Compound  Symmetry  Functional  Volume [Å3/atom]
F4GeZn  P21/c, no. 14  r²SCAN  14.4